Relaxed structures from a DFT study of the reaction NH3* → NH2* + H* on Mo(321) precovered with 2.7 CH2CHCH2 per nm²

They can include metastable forms and reference structures, such as a clean host or a free molecule. Learned potentials proposed many of the starting structures, and made any amorphous part.

A slab (C9H15Mo66), relaxed in rev-vdW-DF2 with the first 30 atoms held:
90
Lattice="9.9571 0 0 -1.9914 11.1768 0 0 0 25" pbc="T T F"
Mo 0 0 6
Mo 7.966 1.863 6
Mo 5.974 3.726 6
Mo 3.983 5.588 6
Mo 1.991 7.451 6
Mo 0 9.314 6
Mo 2.987 0.532 6.841
Mo 0.996 2.395 6.841
Mo 8.961 4.258 6.841
Mo 6.97 6.121 6.841
Mo 4.978 7.983 6.841
Mo 2.987 9.846 6.841
Mo 5.974 1.065 7.683
Mo 3.983 2.927 7.683
Mo 1.991 4.79 7.683
Mo 0 6.653 7.683
Mo 7.966 8.516 7.683
Mo 5.974 10.379 7.683
Mo 8.961 1.597 8.525
Mo 6.97 3.46 8.525
Mo 4.978 5.322 8.525
Mo 2.987 7.185 8.525
Mo 0.996 9.048 8.525
Mo -0.996 10.911 8.525
Mo 3.983 0.266 9.366
Mo 1.991 2.129 9.366
Mo 0 3.992 9.366
Mo 7.966 5.854 9.366
Mo 5.974 7.717 9.366
Mo 3.983 9.58 9.366
Mo 6.991 0.804 10.22
Mo 4.997 2.666 10.217
Mo 3.008 4.53 10.22
Mo 1.014 6.391 10.217
Mo -0.975 8.256 10.22
Mo 6.988 10.117 10.217
Mo 7.998 3.183 11.041
Mo 4.015 6.909 11.041
Mo 0.032 10.635 11.041
Mo 0.036 1.309 11.072
Mo 6.01 5.034 11.072
Mo 2.027 8.76 11.073
Mo 4.983 0.003 11.884
Mo 2.985 1.869 11.893
Mo 1 3.728 11.885
Mo 8.959 5.595 11.893
Mo 6.974 7.454 11.884
Mo 4.976 9.32 11.893
Mo 7.977 0.519 12.754
Mo 6.008 2.373 12.761
Mo 3.994 4.245 12.754
Mo 2.025 6.099 12.761
Mo 0.011 7.97 12.754
Mo 7.999 9.825 12.761
Mo 1.019 1.058 13.477
Mo 8.989 2.939 13.504
Mo 6.993 4.783 13.477
Mo 5.007 6.665 13.504
Mo 3.01 8.509 13.478
Mo 1.024 10.39 13.503
Mo 3.984 1.681 14.285
Mo 1.903 3.448 14.335
Mo 0 5.407 14.285
Mo 7.877 7.176 14.335
Mo 5.975 9.133 14.286
Mo 3.894 10.899 14.335
C 0.239 2.108 15.486
H 9.084 2.384 15.546
C 6.215 5.835 15.487
H 5.104 6.113 15.547
C 2.231 9.56 15.487
H 1.119 9.835 15.547
H 0.322 1.029 15.746
H 6.297 4.755 15.746
H 2.315 8.481 15.747
C 4.8 0.681 16.208
C 0.816 4.405 16.207
C 6.795 8.131 16.209
H 3.685 0.908 16.257
C 1.082 2.981 16.307
H -0.3 4.63 16.254
C 7.061 6.706 16.308
H 5.68 8.358 16.258
C 3.075 10.433 16.307
H 5.356 1.343 16.884
H 1.369 5.068 16.884
H 7.351 8.792 16.884
H 1.721 2.56 17.088
H 7.699 6.284 17.089
H 3.713 10.013 17.089
